DFT results

compound	system	method	remark	result
the reaction SiH3Cl* → SiH2Cl* + H* on Si-terminated tetragonal WSi2(112) precovered with 4.0 N(CH3)2 per nm²	1.24 nm² cell	harmonic transition-state theory on RPBE//rev-vdW-DF2	the reactant is unbound in this method, so this means little	200 °C forward rate constant, log10(k/s⁻¹) -1.5; 300 °C forward rate constant, log10(k/s⁻¹) 0.7; 400 °C forward rate constant, log10(k/s⁻¹) 2.3
reaction Cu(hfac)(vtms)* + H* → Cu(vtms)* + Hhfac* on Al/Cu-terminated η2-CuAl(001) (axes b < c < a)	Hhfac: hexafluoroacetylacetone (enol), hfac: hexafluoroacetylacetonate, vtms: vinyltrimethylsilane, SiC5H12	harmonic transition-state theory on optB88-vdW//rev-vdW-DF2	the same calculation in rev-vdW-DF2 missed its lab check on barriers; the saddle is only one stage's, and another may be higher; DFT didn't follow the whole path	common logarithm of the rate constant of the forward reaction in s⁻¹ per site, at 200 °C and unit coverages -3.7; common logarithm of the rate constant of the forward reaction in s⁻¹ per site, at 300 °C and unit coverages -0.8; common logarithm of the rate constant of the forward reaction in s⁻¹ per site, at 400 °C and unit coverages 1.2; log10 of the reverse rate constant in s⁻¹ at 300 °C, per site at unit coverages 2.1
reaction Rh(EtCp)(chd)* → Rh(cyclo[C(CHCH3)CHCHCHCH])(chd)* + H* on Rh(211) precovered with 1.1 (EtCp) per nm²	1.78 nm² cell, chd: 1,3-cyclohexadiene	harmonic transition-state theory on rev-vdW-DF2	this method missed its lab check on clean surfaces' barriers; an adsorbate's ring lies on the surface, and has nearly left its metal; DFT didn't follow the whole path; may be too fast, as any rise to the separated fragments isn't counted	200 °C forward rate constant, log10(k/s⁻¹) 7.6; 300 °C forward rate constant, log10(k/s⁻¹) 8.6; 400 °C forward rate constant, log10(k/s⁻¹) 9.4
reaction Cu(P(CH3)3)(Cp)* + H* → Cu(P(CH3)3)* + CpH* on Al-terminated θ-CuAl2(001) precovered with 16.4 H per nm²	1.83 nm² cell	harmonic transition-state theory on optB88-vdW//rev-vdW-DF2	the same calculation in rev-vdW-DF2 missed its lab check on clean surfaces' barriers; the surface itself rearranges; the layer rearranges into a higher form than its reference, and a lower one may exist; the barrier may be too high, as the path starts above the reactants' lowest state; may include a further rebuilding of the surface; DFT didn't follow the whole path; may be too fast, as any rise to the separated fragments isn't counted	common logarithm of the rate constant of the forward reaction in s⁻¹ per site, at 200 °C and unit coverages 5.8; common logarithm of the rate constant of the forward reaction in s⁻¹ per site, at 300 °C and unit coverages 7.3; common logarithm of the rate constant of the forward reaction in s⁻¹ per site, at 400 °C and unit coverages 8.3
the reaction Al(EtCp)I* → AlI* + (EtCp)* on Al/Ir-terminated IrAl(110)	-	harmonic transition-state theory on RPBE//rev-vdW-DF2	an adsorbate's ring lies on the surface, and has nearly left its metal	200 °C forward rate constant, log10(k/s⁻¹) 12.1; 300 °C forward rate constant, log10(k/s⁻¹) 12.3; 400 °C forward rate constant, log10(k/s⁻¹) 12.5
the reaction Ru(acac)2(CO)2* → Ru(acac)2(CO)* + CO* on Al-terminated RuAl(100)	acac: acetylacetonate	harmonic transition-state theory on r2SCAN+rVV10//rev-vdW-DF2	the same calculation in rev-vdW-DF2 missed its lab check on barriers; the barrier may be far too high, as the path may not begin at the reactant's lowest pose	200 °C forward rate constant, log10(k/s⁻¹) -13.1; 300 °C forward rate constant, log10(k/s⁻¹) -8.6; 400 °C forward rate constant, log10(k/s⁻¹) -5.5
reaction Ir(EtCp)(cod)* → Ir(cod)* + (EtCp)* on Ir(211) precovered with 7.7 NH per nm²	1.82 nm² cell, cod: 1,5-cyclooctadiene	harmonic transition-state theory on RPBE//rev-vdW-DF2	an adsorbed state may be short-lived; the saddle has no imaginary mode on a rigid slab; DFT didn't follow the whole path; may be too fast, as any rise to the separated fragments isn't counted; the reactant is unbound in this method, so this means little	200 °C forward rate constant, log10(k/s⁻¹) -6.4; 300 °C forward rate constant, log10(k/s⁻¹) -3.0; 400 °C forward rate constant, log10(k/s⁻¹) -0.6
the reaction SiH2I2* → SiH2I* + I* on Ni-terminated δ-Ni2Si(100) (axes b < a < c) precovered with 5.7 CO per nm²	1.05 nm² cell	harmonic transition-state theory on optB88-vdW//rev-vdW-DF2	the same calculation in rev-vdW-DF2 missed its lab check on clean surfaces' barriers; the layer rearranges into a higher form than its reference, and a lower one may exist; it may split as it lands	200 °C forward rate constant, log10(k/s⁻¹) 7.6; 300 °C forward rate constant, log10(k/s⁻¹) 8.6; 400 °C forward rate constant, log10(k/s⁻¹) 9.2